Calculated properties

In2MgP2 [P6_3/mmc, #194] was studied in DFT (PBEsol), where its compression modulus equals 62 GPa.
Within r2SCAN meta-GGA, Au2Ni7 [P-31m, #162] is found to have a magnetic moment of 0.52 Bohr magnetons per atom.
Within DFT (PBEsol), Ca2O8SeW [P2/c, #13] is found to have an electron effective mass of 1.07 m_e.
Within r2SCAN+D3(BJ), BBrClI [P2_1/m, #11] (remark: doubtful) is found to have a reciprocal of the direction-averaged inverse hole effective mass of 2.634 m_e.
Within PET-OMAD-S (machine-learned potential), AgCuSnTe4Zn [Aem2, #39] is found to have an enthalpy of formation of -0.13 eV/atom.
GeSi2 [P6_3/mmc, #194] (in the Ni2Ge lattice) was studied in r2SCAN meta-GGA, where its average nearest-neighbour interatomic distance equals 2.371 Å and its mean first-shell distance at the Si site equals 2.565 Å.
BiIn3Pb [P2_1/m, #11] was studied in DFT (PBEsol) (remark: without LO-TO splitting), where its highest optical phonon frequency at Γ equals 99 cm⁻¹.
Pd2Se6Te [P-31m, #162] was studied in DFT (PBEsol), where its elastic constant C44 equals 33.36 GPa, its ν_H equals 0.338, its polycrystalline longitudinal sound velocity equals 3.912 km s⁻¹, its transverse elastic wave velocity in the polycrystal equals 1.936 km s⁻¹ and its Debye temperature (elastic) equals 235.1 K.
Within HSE06+D3(BJ), C9H5N [P-1] is found to have a calculated band gap E_g of 3.80 eV.
CoIrGe2 [P21] was studied in MACE-MPA-0 (machine-learned potential), where its min. optical phonon freq. at Γ (imag. as negative) equals 71.85 cm⁻¹.
B1 NY (+1.6% equibiaxial strain in (110)) was studied in r2SCAN meta-GGA (remark: without LO-TO splitting), where its highest optical phonon frequency at Γ equals 203 cm⁻¹.
Within MN12-L, F3HK4 [Pm-3m, #221] is found to have an electron effective mass of 1.41 m_e.
Ti3Se4 [C2/m] was studied in DFT (PBEsol), where its minimum first-shell distance around Se equals 2.515 Å and its longest Se bond length in the first coordination shell equals 2.716 Å.
Within HSE12s, ordered Ag2Cd0.5Hg0.5SnS2Se2 [P1, #1] is found to have a calculated smallest valence-to-conduction band gap at the same k-point of 0.992 eV.
Ag2Ni7Ru3 [P3m1, #156] was studied in SevenNet-0 (machine-learned potential), where its elastic constant C44 equals 41.34 GPa, its ν_H equals 0.375, its polycrystalline longitudinal sound velocity equals 5.160 km s⁻¹, its transverse elastic wave velocity in the polycrystal equals 2.305 km s⁻¹ and its Debye temperature (elastic) equals 331.1 K.
Within optB88-vdW, NiPdSi [P4/nmm, #129] is found to have a density of electronic states g(E) within roughly 0.2 eV on either side of the Fermi level of 0.140 states/eV per atom.
Within mBEEF, ordered Al2Sn0.5Si0.5S [I-4, #82] is found to have an enthalpy of formation of -0.39 eV/atom.
ordered Hf0.5Ti0.5Te2 [P-1, #2] was studied in r2SCAN meta-GGA (remark: doubtful: it includes the strain energy of another functional's geometry), where its energy per atom referenced to the P2/m atomic arrangement equals -1.531 meV/atom.
Within SevenNet-l3i5 (machine-learned potential), AlH6LiTl2 [Fm-3m, #225] is found to have a min. optical phonon freq. at Γ (imag. as negative) of -111.2 cm⁻¹.
Within sX-LDA, Be5Cd3S4Se4 [P3m1, #156] (at a pressure of 8 GPa) is found to have a calculated band gap E_g of 1.17 eV.
NiGe [P4/mmm] (on the lattice of NiSi) was studied in DFT (PBEsol), where its compression modulus equals 284 GPa.
Pt4Co4Ga [I4/mmm] was studied in r2SCAN meta-GGA, where its magnetic moment equals 0.96 Bohr magnetons per atom.
TaBAsO [P4/nmm] was studied in DFT (PBEsol), where its enthalpy of formation equals -0.25 eV/atom.
GeO4Zr [Cmmm, #65] was studied in r2SCAN meta-GGA, where its electron effective mass equals 0.40 m_e.
Within HSE06 hybrid DFT, CrN4Ti4 [I4/m, #87] (+2.4% equibiaxial strain in (001)) is found to have a density of electronic states g(E) within roughly 0.2 eV on either side of the Fermi level of 0.315 states/eV per atom, a near-E_F spin polarization of 6.38 %, a maximum local spin moment of 2.851 Bohr magnetons, a total energy per atom referenced to zero strain of 14.92 meV/atom and a mean in-plane stress σ_∥ (positive = tensile) of 9.358 GPa.
Within optPBE-vdW, AgI6MnSnTl [R3, #146] is found to have a calculated band gap E_g of 1.24 eV.
C3H20N4S10 [Fmm2, #42] (at a pressure of 1 GPa) was studied in r2SCAN+D3(BJ) (remark: without LO-TO splitting), where its highest optical phonon frequency at Γ equals 3202 cm⁻¹.
Within DFT (PBEsol), CaFeNiSi2 [I-4m2, #119] is found to have a shear modulus (VRH average) of 82.46 GPa, a Hill-averaged Young's modulus of 201.9 GPa, an elastic constant C11 of 225.7 GPa, an elastic constant C12 of 79.80 GPa, an elastic constant C13 of 75.58 GPa and an elastic constant C33 of 189.3 GPa.
ordered Sc0.25In0.75N [Pm-3m, #221] was studied in PET-OMAD-S (machine-learned potential), where its cell volume per atom equals 12.3 Å³ per atom.
C6Hf5V [C2/m, #12] was studied in LAK, where its density of electronic states g(E) within roughly 0.4 eV on either side of the Fermi level equals 0.244 states/eV per atom.
Within HSE06 hybrid DFT, CaGe2O7Ti [C2, #5] (+1% equibiaxial strain in (001)) is found to have a calculated band gap E_g of 4.94 eV.
AuIn4La12Ni [P-62m, #189] was studied in DFT (PBEsol), where its min. optical phonon freq. at Γ (imag. as negative) equals -26.65 cm⁻¹.